First-principles data

interstitial H near the interface of SiO2 on GaN(1-100), 2.9 Å into the amorphous SiO2 from interface 2, bonded to 1 O at charge +1, bonded to 2 Ga at charge -1
functional: HSE06
remark: one site in one model; one charge is only metastable; its depth differs with its charge; this method missed its lab check
E_t − E_v (+1/0), GaN: 4.93 eV
CTL (+1/0) depth below the GaN CBM: -1.72 eV
thermodynamic transition level ε(+1/0) relative to the valence band maximum of amorphous SiO2: 6.11 eV
(+1/0) charge transition level below the CBM of amorphous SiO2: 1.36 eV
E_t − E_v (+1/-1), GaN: 3.66 eV
CTL (+1/-1) depth below the GaN CBM: -0.45 eV

a Si dangling bond (backed by three N) with Sb in place of the Si near the interface of Si3N4 on the polar faces of GaN, 1.0 Å into the amorphous Si3N4 from interface 2, the N face, (000-1), of GaN against Si3N4
functional: HSE06
remark: one site in one model; one charge is only metastable; the glass itself may hold the carrier; this method missed its lab check
E_t − E_v (0/-2), GaN: 4.14 eV
E_t − E_v (-1/-2), GaN: 4.05 eV

an O vacancy with added S near the interface of Al2O3 on GaN(0001), 0.8 Å into the amorphous Al2O3 from interface 1, the Ga face, (0001), of GaN against Al2O3
functional: HISS
remark: one site in one model; a metastable level in HSE06; the same calculation in HSE06 missed its lab check
E_t − E_v (+1/0), GaN: 0.44 eV

interstitial O near the interface of Al2SiO5 on GaN(0001), 0.0 Å into the amorphous Al2SiO5 from interface 2, the N face, (000-1), of GaN against Al2SiO5, bonded to 1 Al + 3 Ga at charge +2, bonded to 1 Ga + 2 Si at charge -2
functional: r2SCAN
remark: one site in one model; the same calculation in HSE06 missed its lab check
E_t − E_v (0/-2), GaN: 1.98 eV

vacant O site near the boundary between HfO2 and GaN(0001), HfO2/GaN interface #2 (N-polar, (000-1)), 4.7 Å on the amorphous HfO2 side, bonded to 3 Hf
functional: r2SCAN
remark: one site in one model; one charge is only metastable; the glass itself may hold the carrier; the same calculation in HSE06 missed its lab check
E_t − E_v (+1/0), GaN: 2.67 eV

O on N's site with added H near the interface of pseudomorphic Al0.25Ga0.75N on GaN(0001), 3.4 Å into the Al0.25Ga0.75N from interface 1, the Ga face, (0001), of GaN against Al0.25Ga0.75N
functional: HISS
remark: one site in one model; a metastable level in HSE06; the same calculation in HSE06 missed its lab check
E_t − E_v (+1/0), GaN: 1.98 eV